| Formula | Symmetry | System | Functional | Remark | Result |
|---|---|---|---|---|---|
| amorphous organosilicate dielectric (SiCOH) averaging 0.67 methyl groups per silicon atom (simulated as Si27C18O45H54) | - | reaction Si-CH3 + HBr → Si-Br + CH4 of one molecule with one Si-CH3 bond, at one 1.84 Å bond picked as typical, with the attacked Si bonded to 3 O and 1 C, and the leaving C to 3 H and 1 Si at angles of 110°, 112° and 112° to the bond | r²SCAN+rVV10 | this method missed its lab check on reaction energies; the glass is a bond-switching model | ΔEr (free gas + empty glass → reacted glass + free gaseous byproduct, < 0 if favorable) -0.99 eV |
| 4H-SiC | - | B_Si–V_C complex, on the hexagonal site of C and the quasi-cubic site of Si, net spin 1 μB at charge 0 and 0 μB at charge -1 | r2SCAN meta-GGA | such values missed their lab check | energy released on relaxing charge state 0 from the equilibrium geometry of charge state -1 to its own 0.49 eV; Huang-Rhys parameter for charge state 0, from the relaxed geometry of charge state -1 13; effective phonon energy at charge 0, 0/-1 configuration coordinate 32 meV; energy released on relaxing charge state -1 from the equilibrium geometry of charge state 0 to its own 0.35 eV; Huang-Rhys parameter for charge state -1, from the relaxed geometry of charge state 0 8.6; effective phonon energy at charge -1, 0/-1 configuration coordinate 33 meV |
| amorphous Si2N2O with NH2, OH and NH surface densities of 1.7, 3.4 and 3.4 nm⁻², respectively | - | etch step (*NH)2(*O)SiF + HF(g) + H2O(g) → (*NH)2SiF2 + *OH + H2O(g) (HF breaking the Si-O back bond, with H2O as the proton's relay), at the Si that starts bonded to F at 1.59, O at 1.64, N at 1.69 and N at 1.71 Å, whose 1.64 Å bond breaks, 1.18 nm² cell | HSE06-D3(BJ)//r²SCAN+rVV10 | its edge-sharing tetrahedra may be unusually reactive; one patch of a glass that a learned potential made; one site of one small amorphous model; the surface is metastable, as it has a lower form | calculated Eg (thin slab with surface states, after the step, any gaseous product desorbed) 5.26 eV; highest occupied orbital energy ε_HOMO of the slab relative to E_vac (post-step, any volatile product removed) -6.51 eV; lowest unoccupied orbital energy ε_LUMO of the slab relative to E_vac (post-step, any volatile product removed) -1.25 eV |
| a-In-Zn-O (cation ratio In:Zn = 2:1) | - | In atom (bonded to 5 O; 3.51 Å from the defect) at an O vacancy holding one H (charge +1; as H on metal; the missing O was bonded to 3 In; nearest metals In at 1.8 Å, In at 2.1 Å, In at 3.5 Å, In at 3.6 Å and In at 3.6 Å) | HSE06 on r²SCAN geometries | such values missed their lab check, which had only other elements; a learned potential made the glass; includes a lasting rearrangement of the glass | ¹¹⁵In nuclear quadrupole coupling constant (C_Q) -202 MHz |
| the reaction cyclo[C(CHCH)CHCHCHCH]* → cyclo[C(CHC)CHCHCHCH]* + H* on Ir(111) | - | - | rev-vdW-DF2 | this method missed its lab check | energy barrier for the surface reaction from the adsorbed initial state 0.56 eV |
| clean (0001) surface of ruthenium | - | surface Ru atom (bonded to 9 Ru, and to 2 C of the adsorbate; 0.1 Å above the adsorbate-free surface's top heavy atom; one of 2 alike) beside intact adsorbed C2H2, coverage 0.99 per nm² | r²SCAN ΔSCF on r²SCAN+rVV10 geometries | - | Ru 3d5/2 binding energy (referenced to the Fermi level, calibrated to one measured line) 279.85 eV; Ru 3d5/2 CLS relative to the substrate component -0.14 eV; initial-state contribution to the Ru 3d5/2 core-level shift relative to the substrate peak -0.11 eV; relaxation contribution to the Ru 3d5/2 chemical shift with respect to the substrate peak -0.03 eV |
| single hydrogen atom at an oxygen vacancy site in amorphous In-Ga-Zn oxide, cation ratio In:Ga:Zn = 1:4:1 | - | - | HISS | a learned potential made the glass; not checked against measurements; some of its traps are shallow in r2SCAN, and may ionise in a larger cell | standard deviation among sites of the thermodynamic charge transition level (+1/-1) 0.29 eV; site-to-site standard deviation of the +1/-1 thermodynamic transition level, allowing any energy-lowering hop in each charge state 0.28 eV |
| Pca2₁ HfO2 | - | (011) film at +2% biaxial strain, uniform polarization reversal with the polar and spacer layers swapping roles | r²SCAN+rVV10 | this method missed its lab check; real films switch at far lower fields | intrinsic coercive field from the maximum slope of the switching path, forward 13.2 MV/cm; intrinsic coercive field from the maximum slope of the switching path, backward 13.1 MV/cm |
| HN(CH3)2(ads) → N(CH3)2(ads) + H(ads) on CoAl(110) with mixed Al/Co termination | - | - | harmonic transition-state theory on RPBE//rev-vdW-DF2 | - | lg(k_fwd/s⁻¹) at 200 °C 2.6; lg(k_fwd/s⁻¹) at 300 °C 4.5; lg(k_fwd/s⁻¹) at 400 °C 5.8; log10 of the reverse rate constant in s⁻¹ at 300 °C, per site at unit coverages 2.6; log10 of the fraction of gas-phase collisions with the surface that lead to reaction at 300 °C -11.2 |
| diamond cubic Si | Fd-3m | interstitial C next to interstitial C, charge -1, spin 1/2, about Cs symmetry, nucleus: Si with 4 Si at 2.32 to 2.36 Å, 3.14 Å from the atom with the most spin, mean of 2 alike | DD-PBE0 on HSE06 geometries | - | ∫(ρ↑ − ρ↓) dV over the atom's Voronoi cell 0.035 electrons |
| Cl_i defect in amorphous Ga-Zn oxide, cation ratio Ga:Zn = 1:5 | - | at a site where it rests at charge -1 as a chloride ion, with Cl bonded to Zn at 2.25 Å, Zn at 2.62 Å, Fermi level at the conduction band minimum, against ½Cl2 | HISS | a learned potential made the glass; not checked against measurements; one site in one model | E_f (q = -1) -2.05 eV |
| reaction PtO3(g) + e⁻ → PtO2⁺(g) + O(g) + 2e⁻ | - | - | PBE0-D3(BJ)//ωB97X-D3(BJ) | not checked against measurements | thermochemical threshold at 0 K 13.98 eV |
| fluorine substituting for oxygen in amorphous indium gallium zinc oxide (In:Ga:Zn = 2:3:1) | - | at an O site originally bonded to In at 2.05 Å, In at 2.08 Å, In at 2.11 Å, Fermi level at the conduction band minimum, against ½F2 and ½O2 | HISS | a learned potential made the glass; not checked against measurements; one site in one model | E_f (q = +1) -1.06 eV |
| gas-phase dissociative ionization e⁻ + MoCl(NMe2) → MoCl + NMe2⁺ + 2 e⁻ | - | - | ωB97M-V//ωB97X-D3(BJ) | not checked against measurements; unsure, as CCSD(T) disagrees; a ground state's spin is unsure; the ion is taken intact, though it has a lower isomer | thermochemical threshold at 0 K 11.74 eV |
| Σ5 (001) twist grain boundary in rock-salt TiC | - | - | r2SCAN meta-GGA | - | nearest-neighbour C–C spacing (minimum) 1.51 angstrom; minimum C–Ti separation 2.03 angstrom; nearest-neighbour Ti–Ti spacing (minimum) 2.64 angstrom |
| organosilicate glass (SiCOH) with CH2 as a quarter of its bridges (modelled as Si32C16O48H32) | - | reaction Si-C + H2 → Si-H + H-C of one molecule with one Si-C bond, at one 1.88 Å bond picked as typical, with the attacked Si bonded to 2 O and 2 C, and the leaving C to 2 H and 2 Si at angles of 107°, 108° and 118° to the bond, with the molecule beside it, before it reacts | r²SCAN+rVV10 | the glass is a bond-switching model | net Bader charge of the silicon atom under attack 3.03 e; Bader charge on the leaving C atom -1.45 e; QTAIM charge of the molecule's attacking H atom 0.01 e; Bader charge on the transferred H atom -0.01 e |